Simulation summary

According to binary-encounter-Bethe (BEB) theory on G0W0 levels//ωB97X-D3(BJ), gaseous NbI3 (name: niobium triiodide) (remark: not checked against measurements) has a total electron-impact ionization cross section at 8 eV of 0.0239 Å², a total electron-impact ionization cross section at 10 eV of 0.430 Å², a total electron-impact ionization cross section at 12 eV of 2.78 Å², a total electron-impact ionization cross section at 15 eV of 7.40 Å², a total electron-impact ionization cross section at 20 eV of 12.9 Å² and a total electron-impact ionization cross section at 30 eV of 19.0 Å². At the binary-encounter-Bethe (BEB) theory on G0W0 levels//ωB97X-D3(BJ) level, gaseous ZnMe(NMe2) (name: (dimethylamido)(methyl)zinc) (remark: not checked against measurements) shows a total electron-impact ionization cross section at 8 eV of 0.0344 Å², a total electron-impact ionization cross section at 10 eV of 0.410 Å², a total electron-impact ionization cross section at 12 eV of 0.987 Å², a total electron-impact ionization cross section at 15 eV of 2.38 Å², a total electron-impact ionization cross section at 20 eV of 5.47 Å² and a total electron-impact ionization cross section at 30 eV of 9.99 Å². At the binary-encounter-Bethe (BEB) theory on G0W0 levels//ωB97X-D3(BJ) level, gaseous TaCl (name: tantalum monochloride) (remark: not checked against measurements; a ground state's spin is unsure) shows a total electron-impact ionization cross section at 8 eV of 0.259 Å², a total electron-impact ionization cross section at 10 eV of 1.41 Å², a total electron-impact ionization cross section at 12 eV of 2.46 Å², a total electron-impact ionization cross section at 15 eV of 4.25 Å², a total electron-impact ionization cross section at 20 eV of 6.65 Å² and a total electron-impact ionization cross section at 30 eV of 9.11 Å². According to binary-encounter-Bethe (BEB) theory on G0W0 levels//ωB97X-D3(BJ), gaseous HfCl2(OH) (name: dichloro(hydroxo)hafnium) (remark: not checked against measurements) has a total electron-impact ionization cross section at 8 eV of 0.0697 Å², a total electron-impact ionization cross section at 10 eV of 0.376 Å², a total electron-impact ionization cross section at 12 eV of 0.657 Å², a total electron-impact ionization cross section at 15 eV of 2.59 Å², a total electron-impact ionization cross section at 20 eV of 5.83 Å² and a total electron-impact ionization cross section at 30 eV of 9.87 Å². According to binary-encounter-Bethe (BEB) theory on G0W0 levels//ωB97X-D3(BJ), gaseous Fe(CO)3(thf) (name: tricarbonyl(tetrahydrofuran)iron) (remark: not checked against measurements) has a total electron-impact ionization cross section at 8 eV of 0.259 Å², a total electron-impact ionization cross section at 10 eV of 0.948 Å², a total electron-impact ionization cross section at 12 eV of 1.62 Å², a total electron-impact ionization cross section at 15 eV of 3.15 Å², a total electron-impact ionization cross section at 20 eV of 8.01 Å² and a total electron-impact ionization cross section at 30 eV of 16.0 Å². At the binary-encounter-Bethe (BEB) theory on G0W0 levels//ωB97X-D3(BJ) level, gaseous MoI (name: molybdenum monoiodide) (remark: not checked against measurements) shows a total electron-impact ionization cross section at 8 eV of 0.00601 Å², a total electron-impact ionization cross section at 10 eV of 1.02 Å², a total electron-impact ionization cross section at 12 eV of 3.02 Å², a total electron-impact ionization cross section at 15 eV of 5.61 Å², a total electron-impact ionization cross section at 20 eV of 8.56 Å² and a total electron-impact ionization cross section at 30 eV of 11.7 Å².